VASP (HSE06 single points, Freysoldt) run on vacant four-coordinate lattice site next to Mg in HfO2 at a chemical potential offset Δμ(O) = −4 eV finished: thermal trap depth of the first electron = 1.68 eV, defect relaxation energy for the first captured electron = 1.27 eV